First-principles data

1. [Ti(H$_2$PO$_2$)(OH)$_3$(H$_2$O)$_2$](aq), distorted octahedral, singlet, ligand bound by 1 O; ligand, in any protonation state: hypophosphite: ωB97M-V/SMD//B3LYP-D4 with no outer waters E(HOMO) -10.581 eV, LUMO level (possibly a diffuse orbital) 0.466 eV, continuum-model energy of solvation -120.5 kJ mol⁻¹, total dipole μ$_{tot}$ 4.73 D
2. R-type BN bilayer whose stacking order changes from Ab Bc to Ab Ca as one layer slides over the other, atomic planes listed from the bottom, A/B/C for anions and a/b/c for cations: optB86b-vdW (remark: not checked against measurements) lattice parameter fixed to that of the isolated monolayer 2.510 Å, change in the electrostatic potential discontinuity, top-side minus bottom-side vacuum -278.9 mV, switchable 2D polarization (half the absolute change in out-of-plane dipole moment per unit area) 1.235 pC/m, monolayer (1L) 2D stiffness C11 289.3 N/m, monolayer (1L) 2D stiffness C12 63.8 N/m
3. the reaction Mo(PhEt)2* + O* → Mo(cyclo[C(CHCH3)CHCHCHCHCH])(PhEt)* + OH* on Mo(110) precovered with 4.6 O per nm², 1.75 nm² cell, PhEt: ethylbenzene: RPBE//rev-vdW-DF2 E$_{act}$ vs. separately adsorbed reactants 1.77 eV
4. SiO$_2$ (amorphous, Si:OH = 6:1, model formula Si$_{36}$O$_{75}$H$_6$), one Kr atom, diffusion bottleneck in one simulation cell, ring of 10 Si + 10 O, center 0.55 Å from the nearest unperturbed host atom, closest contact d(Kr–H) = 2.52 Å: PBE0-D3(BJ) on r2SCAN+rVV10 geometries (remark: not checked against measurements; the glass is a bond-switching model) activation energy for permeation, from the gas phase to the top of the easiest path through the glass 2.33 eV, E$_a$ for diffusion (highest transition state on the easiest route through the glass vs. the most stable site) 2.62 eV
5. unsupported 8-cation-layer HfO$_2$ (110) slab cleaved from the monoclinic P21/c phase, -3% equibiaxial strain, adsorbate-free: r2SCAN+rVV10 (remark: this method missed its lab check) percent change in the distance between cation planes 1 and 2 with respect to the bulk (counting inward from each surface and averaging the two) -15.1 %, percent change in the distance between cation planes 2 and 3 with respect to the bulk (counting inward from each surface and averaging the two) 7.2 %, percent change in the distance between cation planes 3 and 4 with respect to the bulk (counting inward from each surface and averaging the two) -4.8 %, percent change in the distance between cation planes 4 and 5 with respect to the bulk (counting inward from each surface and averaging the two) 2.7 %
6. reaction RuCl2(CO)3(g) + CH3OH(g) → Ru(s) + HCHO(g) + 3 CO(g) + 2 HCl(g): optB88-vdW//rev-vdW-DF2 (remark: this method missed its lab check, putting depositions too far uphill) ΔE$_{rxn}$ (electronic) 3.40 eV, ΔG at 200 °C with each gas at 1 bar 0.38 eV, ΔG at 300 °C with each gas at 1 bar -0.15 eV, ΔG at 400 °C with each gas at 1 bar -0.69 eV
7. Si monovacancy on B20 RhSi(110) with Si termination, bulk-truncated surface, most stable termination: PBEsol (remark: the same calculation in r2SCAN missed its lab check on pure metals' adatoms) migration barrier parallel to [001] 1.78 eV, activation energy for diffusion along [001] (formation + migration), stoichiometric crystal at 300 °C 2.45 eV
8. clean CoSi$_2$(111) surface with Si–Co–Si trilayer termination, surface Si atom (bonded to 3 Co and 2 Si, and to O of the adsorbate; 0.1 Å below the adsorbate-free surface's top heavy atom) beside intact adsorbed OH, coverage 0.91 × 10¹⁴ cm⁻²: r2SCAN+rVV10 shortest Si–Co bond 2.21 Å, d$_{max}$(Si–Co) 2.36 Å, lower end of the Si–Si bond-length range 2.55 Å, d$_{max}$(Si–Si) 2.61 Å, Si–O bond length to the adsorbate 1.71 Å
9. the aqueous equilibrium [Hf(C3H2O4)(OH)2(H2O)3] ⇌ [Hf(C3H2O4)(OH)3(H2O)]⁻ + H2O + H⁺, ligand, in any protonation state: malonate: PBE0-D3(BJ)/SMD//B3LYP-D4 with no outer waters and a literature proton hydration energy (remark: the same calculation in ωB97M-V/SMD missed its lab check; the method's mean absolute error on like measurements is 4.1 log units) −log₁₀ K$_a$ (T = 25 °C) 2.1
10. W on Hf's site in free-standing monolayer 1T-HfSe2: dielectric-dependent range-separated hybrid r2SCAN (remark: such values missed their lab check) charge-state transition level (0/+1) referenced to the VBM 0.50 eV, donor ionization energy (0/+1) 1.56 eV, (+1/0) transition level referenced to vacuum -5.99 eV, acceptor ionization energy (-1/0) 0.98 eV, charge-state transition level (-1/0) under the CBM 1.07 eV, (0/-1) transition level referenced to vacuum -5.51 eV
11. bixbyite In2O3 (Ia-3), Y on In's site, C2-symmetric In site, neutral, 1e20 defects/cm³: r2SCAN + T-matrix and Boltzmann transport (remark: this method missed its lab check) lattice contribution to thermal conductivity at 300 K including boundary scattering with L$_b$ = 20 nm 3.78 W/m·K, lattice contribution to thermal conductivity at 300 K including boundary scattering with L$_b$ = 100 nm 6.35 W/m·K, lattice contribution to thermal conductivity at 300 K including boundary scattering with L$_b$ = 1000 nm 10.7 W/m·K
12. amorphous InGa$_3$Zn$_2$O$_8$ with an amorphous Al$_2$O$_3$ overlayer, O atom (bonded to 1 Al at 1.84 Å and 2 In at 2.09 to 2.17 Å; 1.9 Å into the amorphous InGa3Zn2O8 from the interface) in a stack: r2SCAN ΔSCF on HSE06 geometries (remark: atoms' shifts narrowly missed their lab check; one small model of the interface) O 1s chemical shift from the average binding energy in the bulk-like region of the amorphous InGa$_3$Zn$_2$O$_8$ -0.81 eV
13. decomposition of chemisorbed or physisorbed CH$_2$CCCHCHCH to surface-bound CH$_2$CCCHCHC and H on Al/Ir-terminated IrAl(110): harmonic transition-state theory on rev-vdW-DF2 (remark: this method missed its lab check on barriers) log10 k$_f$(200 °C) in s⁻¹ 5.1, log10 k$_f$(300 °C) in s⁻¹ 6.5, log10 k$_f$(400 °C) in s⁻¹ 7.5, base-10 logarithm of the per-site reverse rate constant in s⁻¹ at 300 °C and unit coverages 5.5
14. GaN (P6$_3$mc), Bi_N at the (0001) I1 stacking fault, net charge 0 e: r2SCAN Bader charge of Bi at the site nearest the fault plane -0.74 e, nearest-neighbour distance of Bi at the site closest to the fault plane 2.41 Å, Bader charge on Bi in the bulk-like region far from the fault -0.75 e, shortest interatomic distance to Bi at a site far from the fault 2.411 Å, relaxation volume at a bulk-like site far from the fault plane 26.7 Å³
15. NiSi (Pnma), randomly distributed C interstitials, 12.0 defects per 100 lattice sites, starting position selected by DFT screening: r2SCAN on PBEsol geometries (remark: the interstitials may not be on their most stable site; a cell changed shape, which a film might not allow; not fully relaxed) Fermi-level DOS per atom 0.31 states/(eV atom)
16. N on O's site in amorphous In-Ga oxide (In:Ga = 3:1), at an O site originally bonded to Ga at 1.84 Å, Ga at 1.88 Å, In at 2.18 Å: HSE06 (remark: a learned potential made the glass; not checked against measurements, and a related check on crystals missed; the RPA puts such levels lower in energy; one site in one model) charge-state transition level (-1/+1) under the CBM 0.44 eV
17. InAs (F-43m) with Te on 6.25% of the As sites (1.1×10²¹ cm⁻³), periodic array of neutral dopants, at the undoped r2SCAN+rVV10 lattice, no spin-orbit coupling: TASK on r2SCAN geometries (remark: the same calculation in HSE06 missed its lab check; the sampled k-points may miss some valleys) ε$_F$ − ε$_v$ 2.069 eV, doping-induced increase in optical bandgap 1.553 eV, m*$_e$,opt 0.273 mₑ, unscreened Drude plasma energy 2.37 eV
18. gas-phase dissociative electron attachment e⁻ + CrO2Me2 → Cr(O)Me2⁻ + O: CCSD(T)//ωB97X-D3(BJ) (remark: not checked against measurements; a large triples correction) thermodynamic threshold (T = 0 K) 4.08 eV
19. NiAl (Pm$\bar{3}$m), unsupported 0.72-nm-thick nanosheet with (100) faces, made, 5 atomic layers thick, Al-terminated top and bottom, top side covered with 6.1 ordered H adatoms per nm², current in the [011] direction at 300 K: RPBE on rescaled r2SCAN geometries (remark: not checked against measurements) width-normalised Sharvin conductance G$_{Sh}$/W 8.06 G₀/nm, ballistic conductance per unit cross-sectional area 0.857 ×10¹⁵ S/m², ballistic conductance per area normalized to the bulk value 0.859, bulk-normalized conductivity (CRTA, same τ as bulk) 0.870
20. polar orthorhombic (Pca2_1) Hf$_{0.5}$Zr$_{0.5}$O$_2$, La on 6.25% of cation sites, Y on 6.25% of cation sites, compensating O vacancies on 3.12% of O sites, fully relaxed, single Hf$_{14}$Zr$_{14}$La$_2$Y$_2$O$_{62}$ SQS: LDA (remark: not checked against measurements) lattice constant a 5.212 Å, lattice constant b 5.052 Å, cell parameter c 5.100 Å
21. TiN(001)/a-SiO$_2$/TiN(001) (+1.7 O/nm²), interstitial H (2.0 Å into the amorphous SiO2 from the electrode's outer plane; nearest its centre are H at 0.0 Å, Si at 1.6 Å and Ti at 2.1 Å) in a stack: PBEsol on r2SCAN geometries (remark: atoms' shifts narrowly missed their lab check; one small model of the interface) defect-induced N 1s core-level binding-energy shift without final-state effects, for an individual atom 2.8 Å from the defect centre 0.00 eV, defect-induced N 1s core-level binding-energy shift without final-state effects, for an individual atom 3.1 Å from the defect centre -0.01 eV, defect-induced Si 2p core-level binding-energy shift without final-state effects, for an individual atom 3.2 Å from the defect centre -0.13 eV, defect-induced Ti 2p core-level binding-energy shift without final-state effects, for an individual atom 3.2 Å from the defect centre 0.11 eV, defect-induced O 1s core-level binding-energy shift without final-state effects, for an individual atom 3.3 Å from the defect centre -0.01 eV, defect-induced N 1s core-level binding-energy shift without final-state effects, for an individual atom 3.4 Å from the defect centre -0.05 eV
22. unsupported 10-cation-layer ZrO$_2$ (110) slab cleaved from the monoclinic P21/c phase, without adsorbed species: PBEsol on r2SCAN+rVV10 geometries (remark: not checked against measurements) surface formation energy (mean of both faces) 1.38 J m⁻², total energy relative to the bulk m-phase (P21/c) 330.7 meV per cation, absolute difference in E$_{vac}$ between the top and bottom surfaces 0.00 eV
23. N_2O≡Si dangling bond near the Si(001)/Si$_4$O$_5$N$_2$ interface, 4.1 Å into the amorphous Si4O5N2 from interface 1, total charge 0, reaction: Si-F + H2O → Si-OH + HF: HSE06 (remark: one path at one site in one model; an end point may not be fully relaxed; not checked against measurements) E$_a$ (forward) 1.72 eV
24. gas-phase dissociation HfCl3(Me-amd) → HfCl3 + Me-amd, Me-amd: N,N'-dimethylacetamidinato: ωB97M-V//ωB97X-D3(BJ) (remark: not checked against measurements) energy required to break the bond at T = 0 K 5.20 eV